Computed values

formula, system, theory, IAO-derived charge on the germanium atom [e], mean q_IAO per F ligand [e], IAO group charge averaged over the hydroxide ligands [e], IAO partial charge of the most positively charged hydrogen atom [e]
[GeF2(OH)3]⁻ in aqueous solution, "trigonal-bipyramidal geometry, singlet state", ωB97M-V/SMD//B3LYP-D4 with no outer waters, 1.80, -0.66, -0.49, 0.404